First-principles data

When the reaction [C11H19O2]* + Ru(tmm)(CO)3 → [C11H19O2]Ru(tmm)(CO)2* + CO (Ru(tmm)(CO)3 = tricarbonyl(trimethylenemethane)ruthenium) at a full inhibitor layer of 2,2,6,6-tetramethyl-3,5-heptanedione (enol) (bound by Hthd + OH* → C11H19O2* + H2O; 1.4 per nm²) on amorphous SiO2 with 4.1 OH per nm² (1.45 nm² cell) is calculated with r2SCAN+rVV10 (remark: not checked against measurements; an unconfirmed saddle; one patch of a glass that a learned potential made; the reference layer relaxed to a lower form; the slab has a lower form), the saddle-point energy relative to the isolated reactants is 1.94 eV and the energy barrier with respect to the adsorbed state is 2.49 eV.